Computed values

DFT (r2SCAN) predicts that the orthorhombic ScPtBe(001) surface (Cmcm) has a surface energy γ of 1.67 J/m^2.
DFT (r2SCAN) predicts that the orthorhombic YZn2Ga(110) surface (Cmcm) has a surface energy γ of 1.37 J/m^2.